Calculated properties

At the B2GP-PLYP-D3(BJ)//ωB97X-D3(BJ) level, dissociative ionization of gaseous FeI₂ into FeI + I⁺ + 2 e⁻ by electron impact (remark: not checked against measurements; includes a large, rough spin-orbit shift; a ground state's spin is unsure) shows a thermochemical threshold energy at 0 K of 13.62 eV.
At the r2SCAN on r2SCAN+rVV10 geometries level, reacted hexafluoroacetylacetone (enol) (turned into C5H3F6O2 (with H from the slab, on Si)) on H/Si(111) (1 ML, one H on each top Si) (coverage 0.87 per nm²) (remark: other products may be lower) shows a shift of the vacuum level by the adsorbate (relative to the adsorbate-free surface) of 0.73 eV.